Computed values

## VRuCuZn (space group F-43m)
EV93 results
net spin moment: 0.22 μB/atom

## Al2InB2As5 (space group Cm)
HSE06 hybrid DFT results
ΔH_f: -0.17 eV/atom

## MnO3Sr2 (space group No. 71), lattice fixed to that of Sr2CuO3
r2SCAN meta-GGA results
lowest optical-branch frequency at the BZ center (negative for an imaginary mode): 127.5 cm⁻¹

## Ba2HfO4 (space group No. 139)
PET-OMAD-S (machine-learned potential) results
direction-averaged lattice contribution to the thermal conductivity at 300 K: 3.340 W m-1 K-1
phonon thermal conductivity perpendicular to the c-axis at 300 K: 3.819 W m-1 K-1
lattice thermal conductivity in the c direction at 300 K: 2.382 W m-1 K-1
directionally averaged lattice thermal conductivity at 300 K without isotope scattering: 3.346 W m-1 K-1

## AlGaInN3 (space group No. 186)
DFT (PBEsol) results
hole effective mass m_h* harmonically averaged over directions: 0.593 m_0
arithmetic mean of the Voigt and Reuss shear moduli: 83.09 GPa
modulus of elasticity (Hill average): 214.1 GPa
stiffness matrix element C11: 283.6 GPa
stiffness matrix element C12: 112.8 GPa

## Al5As3InP3 (space group No. 156), biaxial ε_∥ = -3%, (0001) plane
GFN1-xTB (tight binding) results
mean atomic volume: 21.5 Å^3/atom

## Ba2CaLaSb2 (space group No. 115), lattice fixed to that of Ba2CaScSb2
r2SCAN meta-GGA results
avg. NN distance r_NN: 3.389 angstrom
mean bond length between the La site and its 8 nearest neighbours: 3.362 angstrom

## O6Pb2RuSr (space group No. 148)
DFT (PBEsol) results
remark: without LO-TO splitting
highest phonon wavenumber at q = 0 (without LO–TO splitting): 666 cm⁻¹

## Ga2N3ScZr6 (space group No. 12)
HSEsol results
mean atomic volume: 16.3 Å^3/atom

## Ta2Nb2CN (space group P3m1), +1% biaxial strain in the (0001) plane
optB86b-vdW results
electronic density of states near the Fermi level (within about 0.2 eV): 0.392 states/eV per atom
total energy per atom referenced to zero strain: 3.669 meV per atom
mean biaxial stress (tension positive): 4.476 GPa

## BaGe2Pd (space group No. 166)
MGGAC results
electronic density of states near the Fermi level (within about 0.2 eV): 0.335 states/eV per atom
average Fermi velocity: 5.871 10⁵ m/s

## NbV4W (space group No. 216)
HSE06 hybrid DFT results
remark: without LO-TO splitting
highest phonon wavenumber at q = 0 (without LO–TO splitting): 414 cm⁻¹